First-principles data

Task: estimate the transition-state theory on HSE06-D3(BJ)//r2SCAN+rVV10 result for the reaction [C3H4F3S]* + MoCl5 → Cl* + [C3H4F3S]MoCl4 at a full inhibitor layer of CF3C2H4SH (bound by CF3C2H4SH + NH2* → C3H4SF3* + NH3; 3.4 per nm²), less one molecule per cell, on amorphous Si3N4 with 4.3 NH2 and 4.3 NH per nm² (1.16 nm² cell, gas at 10 Pa) (remark: not checked against measurements; its edge-sharing tetrahedra may be unusually reactive; one patch of a glass that a learned potential made; the reference layer relaxed to a lower form; the slab has a lower form; with estimated vibrations).
Answer: log10 of the rate constant from the adsorbed state in s⁻¹ at 400 °C 4.0

Task: estimate the transition-state theory on optB88-vdW//r2SCAN+rVV10 result for the reaction HfCp(NMe2)3 → Hf(C5H5)(NMe2)2* + NMe2* (HfCp(NMe2)3 = (cyclopentadienyl)tris(dimethylamido)hafnium) at a full inhibitor layer of acetic acid (bound by AcOH → C2H3O2* + ½ H2; 6.7 per nm²), less one molecule per cell, on Cu(111) (clean surface) (supercell area 1.48 nm², p_gas = 10 Pa) (remark: not checked against measurements; a surface atom is drawn up, over an unknown barrier; from a constrained structure, not a true saddle; the inhibitors move aside, over an unknown barrier; with estimated vibrations).
Answer: log10 of the rate constant from the adsorbed state in s⁻¹ at 250 °C -0.7

Task: estimate the transition-state theory on rev-vdW-DF2//r2SCAN+rVV10 result for the reaction O-[C4H12NSi]* + HfCp2Me2 → O-Hf(C5H5)2Me* + [C4H12NSi]Me (HfCp2Me2 = bis(cyclopentadienyl)dimethylhafnium) at a full inhibitor layer of bis(dimethylamino)dimethylsilane (bound by SiMe2(NMe2)2 + H* → SiC4H12N* + C2H7N; 2.1 per nm²), less one molecule per cell, on a-SiO₂ slab with 4.1 surface OH per nm² (supercell area 1.45 nm², p_gas = 10 Pa) (remark: not checked against measurements; a higher saddle may lie on the way; from a constrained structure, not a true saddle; one patch of a glass that a learned potential made; the reference layer relaxed to a lower form; the slab has a lower form; with estimated vibrations).
Answer: log10 of the rate constant from the adsorbed state in s⁻¹ at 250 °C -16.1

Task: estimate the transition-state theory on optB88-vdW//r2SCAN+rVV10 result for the reaction O-H* + Ti(NMe2)4 → O-Ti(NMe2)3* + HNMe2 (Ti(NMe2)4 = tetrakis(dimethylamido)titanium) at a full inhibitor layer of (dimethylamino)trimethylsilane (bound by SiMe3(NMe2) + H* → SiC3H9* + C2H7N; 3.4 per nm²), less one molecule per cell, on a-TiO₂ slab with 4.1 surface OH per nm² (supercell area 1.46 nm², p_gas = 10 Pa) (remark: not checked against measurements; one patch of a glass that a learned potential made; with estimated vibrations).
Answer: log10 of the rate constant from the adsorbed state in s⁻¹ at 250 °C 11.5, lg(k_rev/s⁻¹), T = 250 °C 9.1 and log10 of the reactive sticking probability at 250 °C 0.0

Q: What does transition-state theory on rev-vdW-DF2//r2SCAN+rVV10 give for the reaction Ru(EtCp)2 → Ru(EtCp)* + EtCp* (Ru(EtCp)2 = bis(ethylcyclopentadienyl)ruthenium) at a full inhibitor layer of bis(dimethylamino)dimethylsilane (bound by SiMe2(NMe2)2 → SiC6H17N2* + ½ H2; 2.0 per nm²) on Mo(110) (clean surface) (supercell area 1.54 nm², p_gas = 10 Pa) (remark: not checked against measurements; from a constrained structure, not a true saddle; the inhibitors move aside, over an unknown barrier; with estimated vibrations)?
A: The log10 of the rate constant from the adsorbed state in s⁻¹ at 250 °C is 1.4.

Task: estimate the transition-state theory on optB88-vdW//r2SCAN+rVV10 result for the reaction Ru(EtCp)2 → Ru(EtCp)* + EtCp* (Ru(EtCp)2 = bis(ethylcyclopentadienyl)ruthenium) on bare W(110) (1.13 nm² cell, gas at 10 Pa) (remark: r2SCAN+rVV10 missed its lab check on sticking probabilities; a higher saddle may lie on the way; crowded by its periodic images; the adsorbed molecule has a nearly broken bond; with estimated vibrations).
Answer: log10 of the rate constant from the adsorbed state in s⁻¹ at 250 °C 6.1

Task: estimate the transition-state theory on HSE06-D3(BJ)//r2SCAN+rVV10 result for the reaction O-[C3H9Si]* + HfCl4 → O-HfCl3* + [C3H9Si]Cl at a full inhibitor layer of (dimethylamino)trimethylsilane (bound by SiMe3(NMe2) + H* → SiC3H9* + C2H7N; 3.4 per nm²) on a-InGaZnO₄ slab with 6.9 surface OH per nm² (supercell area 1.16 nm², p_gas = 10 Pa) (remark: not checked against measurements; one patch of a glass that a learned potential made; the slab has a lower form; with estimated vibrations).
Answer: log10 of the rate constant from the adsorbed state in s⁻¹ at 250 °C -7.4

Q: What does transition-state theory on HSE06-D3(BJ)//r2SCAN+rVV10 give for the reaction O-[C5H13O2Si]* + MoO2Cl2 → O-MoO2Cl* + [C5H13O2Si]Cl* at a full inhibitor layer of trimethoxy(propyl)silane (bound by Si(nPr)(OMe)3 + H* → SiC5H13O2* + CH4O; 2.5 per nm²), less one molecule per cell, on a-HfO₂ slab with 6.7 surface OH per nm² (supercell area 1.19 nm², p_gas = 10 Pa) (remark: not checked against measurements; one patch of a glass that a learned potential made; with estimated vibrations)?
A: The log10 of the rate constant from the adsorbed state in s⁻¹ at 400 °C is 1.2.

Task: estimate the transition-state theory on rev-vdW-DF2//r2SCAN+rVV10 result for the reaction [CH3O]* + Ru(tmm)(CO)3 → [CH3O]Ru(tmm)(CO)2* + CO (Ru(tmm)(CO)3 = tricarbonyl(trimethylenemethane)ruthenium) at a full inhibitor layer of trimethoxy(propyl)silane (bound by Si(nPr)(OMe)3 → SiC5H13O2* + CH3O*; 1.3 per nm²) on clean (001) surface of C54-TiSi₂ (supercell area 1.57 nm², p_gas = 10 Pa) (remark: not checked against measurements; a higher saddle may lie on the way; a spectator ligand has slipped on or left its metal; an unconfirmed saddle; the slab has a lower form; with estimated vibrations).
Answer: log10 of the rate constant from the adsorbed state in s⁻¹ at 250 °C 2.1

Task: estimate the transition-state theory on optB88-vdW//r2SCAN+rVV10 result for the reaction [C2H5S]* + Hf(NMe2)4 → NMe2* + [C2H5S]Hf(NMe2)3 (Hf(NMe2)4 = tetrakis(dimethylamido)hafnium) at a full inhibitor layer of ethanethiol (bound by EtSH → C2H5S* + ½ H2; 6.3 per nm²) on Ru(0001) (clean surface) (supercell area 1.57 nm², p_gas = 10 Pa) (remark: not checked against measurements; an inhibitor lifts off the surface, over an unknown barrier; from a constrained structure, not a true saddle; with estimated vibrations).
Answer: log10 of the rate constant from the adsorbed state in s⁻¹ at 250 °C -33.5

Q: What does transition-state theory on rev-vdW-DF2//r2SCAN+rVV10 give for the reaction TiI4 → TiI3* + I* (opening one of the surface's Si-Si bonds) on H-terminated Si(100)-(2×1), one H per surface dimer atom (supercell area 1.18 nm², p_gas = 10 Pa) (remark: this method missed its lab check on sticking probabilities; with estimated vibrations)?
A: The log10 of the rate constant from the adsorbed state in s⁻¹ at 250 °C is -1.1.

Task: estimate the transition-state theory on rev-vdW-DF2//r2SCAN+rVV10 result for the reaction O-[C3H9Si]* + Ru(EtCp)2 → O-Ru(EtCp)* + [C3H9Si]EtCp (Ru(EtCp)2 = bis(ethylcyclopentadienyl)ruthenium) at a full inhibitor layer of (dimethylamino)trimethylsilane (bound by SiMe3(NMe2) + H* → SiC3H9* + C2H7N; 3.0 per nm²) on hydroxylated monoclinic ZrO2(-111), with 4.5 bridging OH per nm² (1.33 nm² cell, gas at 10 Pa) (remark: not checked against measurements; from a constrained structure, not a true saddle; with estimated vibrations).
Answer: log10 of the rate constant from the adsorbed state in s⁻¹ at 250 °C -47.2